Calculated properties

| compound | case | method | remark | result |
|---|---|---|---|---|
| β-Si3N4 (0001) surface with NH2 and NH densities of 6.0 and 6.0 nm⁻², respectively | reaction N-H* + AlEt3 → N-AlEt2* + C2H6 (first ligand exchange), 1.50 nm² cell | transition-state theory on ωB97M-V//r²SCAN+rVV10 with a CCSD(T) cluster correction | r2SCAN+rVV10 missed its lab check on barriers | log10 of the rate constant of crossing the barrier in s⁻¹ (from the adsorbed state, 100 °C) -4.4; log10 of the rate constant of crossing the barrier in s⁻¹ (from the adsorbed state, 200 °C) -0.8; log10 of the rate constant of crossing the barrier in s⁻¹ (from the adsorbed state, 300 °C) 1.6; log10 of the rate constant of crossing the barrier in s⁻¹ (from the adsorbed state, 400 °C) 3.2 |
| otherwise uncovered (10-10) surface of AlN | reaction NH2* → NH* + H* (decomposition of an adsorbed fragment; the group's H moves to a surface N atom that is three or more bonds from its site, and its N atom bonds to a surface Al atom that is two bonds from its site) at two bonded surface atoms (Al-NH2 and N-H), 1.23 nm² cell | transition-state theory on RPBE//r²SCAN+rVV10 | r2SCAN+rVV10 missed its lab check on barriers | log10 of the rate constant of crossing the barrier in s⁻¹ (from an intermediate, 1100 °C) 8.2; log10 of the rate constant of crossing the barrier in s⁻¹ (from an intermediate, 1350 °C) 9.0; log10 of the rate constant of crossing the barrier in s⁻¹ (from an intermediate, 1600 °C) 9.5 |
| otherwise H-covered Si(001)-2×1 | reaction SiH3Cl(g) → SiH3* + Cl* (dissociative adsorption) at the two atoms of one dimer (bare Ge and bare Ge), 2.36 nm² cell | transition-state theory on ωB97M-V//r²SCAN+rVV10 | r2SCAN+rVV10 missed its lab check on barriers | log10 of the rate constant of crossing the barrier in s⁻¹ (from the adsorbed state, 800 °C) 9.5; log10 of the rate constant of crossing the barrier in s⁻¹ (from the adsorbed state, 1000 °C) 9.8 |
| otherwise H-covered Si(001)-2×1 with unrebonded SB steps | reaction Si2H5* + H* → SiH2* + SiH4(g) (elimination from an adsorbed fragment; the group's SiH3 leaves with the other site's H) at two neighbouring atoms of a step's edge (Si-Si2H5 and Si-H), 4.73 nm² cell | transition-state theory on rev-vdW-DF2//r²SCAN+rVV10 | not checked against measurements | log10 of the rate constant of crossing the barrier in s⁻¹ (400 °C) -5.4; log10 of the rate constant of crossing the barrier in s⁻¹ (600 °C) -1.1; log10 of the rate constant of crossing the barrier in s⁻¹ (800 °C) 1.6; log10 of the rate constant of crossing the barrier in s⁻¹ (1000 °C) 3.4 |